First-principles data

With rev-vdW-DF2, we obtain for Ge3S5Se (space group R3) a calculated minimum direct band gap of 0.575 eV.
With r2SCAN, we obtain for F6HgPt (space group R-3, #148) a calculated minimum direct band gap of 2.273 eV.
Calculations on NaBa<sub>2</sub>O<sub>6</sub>I (space group Fm-3m) with PBE0@PBE yield a calculated minimum direct band gap of 4.985 eV.
With HSE06, we obtain for Na<sub>2</sub>ScBiSe<sub>2</sub>S<sub>2</sub> (space group P2/m) ((001)-plane biaxial strain: +0.5%) a calculated minimum direct band gap of 2.694 eV, an optical transition energy (median) of 5.261 eV, an energy relative to the unstrained structure of 0.263 meV per atom and a half-trace of the in-plane stress tensor (compression negative) of 0.548 GPa.